{"formula": "bare Cu(111)", "case": "N atom (bonded to 2 C and Zr, and to Cu of the surface; one of 2 alike) of intact adsorbed Zr(NEtMe)4, coverage 0.67 per nm²", "xc": "PBEsol ΔSCF on r2SCAN+rVV10 geometries", "remark": "not checked against measurements", "core-level N 1s binding-energy shift (relative to N bonded to 2 C and Zr in gaseous Zr(NEtMe)4, after adding the adsorbate-free surface's work function) [eV]": 0.28}
{"formula": "bare β-Ga2O3(010)", "case": "N atom (bonded to 2 C and Hf, and to Ga of the surface; N-C 1.49 to 1.50 Å, N-Hf 2.22 Å, N-surface Ga 2.02 Å) of intact adsorbed Hf(NMe2)4, coverage 0.73 per nm²", "xc": "PBEsol ΔSCF on r2SCAN+rVV10 geometries", "remark": "not checked against measurements; the surface is metastable, as it has a lower form; partly dissociated, with a bond stretched by over 18%; a bond of the surface opens", "ΔE_B(N 1s) vs. N bonded to 2 C and 1 Hf in Hf(NMe2)4(g) [eV]": 1.85}
{"formula": "Si3N4/Al0.25Ga0.75N stack with interfaces on the polar Al0.25Ga0.75N faces", "case": "N atom (bonded to 1 H at 1.01 Å, 1 Al at 1.91 Å and 2 Ga at 1.96 to 1.97 Å; bonded to the added H; 6.1 Å into the Al0.25Ga0.75N from the interface at the N face (000-1) of Al0.25Ga0.75N) at interstitial H (charge +1; 5.1 Å into the Al0.25Ga0.75N from the interface at the N face (000-1) of Al0.25Ga0.75N) in a stack", "xc": "HSE06 ΔSCF", "remark": "atoms' shifts narrowly missed their lab check; one small model of the interface", "N 1s BE shift vs. the same atom without the defect [eV]": 1.38}
{"formula": "AlN", "case": "Be_Al–Va_N complex, charge +2, atom: N with 1 Be at 1.70 Å and 3 Al at 1.87 to 1.90 Å, 1.7 Å from the defect", "xc": "HSE06 ΔSCF on r2SCAN geometries", "remark": "such values missed their lab check", "N 1s core-electron binding energy shift (ΔCEBE) relative to the pristine lattice [eV]": 0.64}